Crystal; System; Functional; Remark; ⁷¹Ga quadrupolar coupling constant C_Q [MHz]; Electric-field-gradient (EFG) asymmetry η
a-InGaZnO4 at a low density of 5.53 g/cm³; Ga atom (bonded to 4 O at 1.82 to 1.85 Å), defect-free, quenched sample 3; r2SCAN; "such values missed their lab check; a learned potential made the glass"; 11.5; 0.75
amorphous Ga2O3; "Ga atom (with a share of the trapped electrons; neighbours O at 1.90, 1.95 and 2.06 Å; nearest metal Ga at 2.63 Å; 1.64 Å from the defect) at an O vacancy (charge 0; the missing O was bonded to 2 Ga; nearest metals Ga at 1.3 Å, Ga at 1.6 Å, Ga at 3.0 Å, Ga at 3.5 Å and Ga at 3.7 Å)"; HSE06 on r2SCAN geometries; "such values missed their lab check; a learned potential made the glass; includes a lasting rearrangement of the glass"; 28.7; 0.85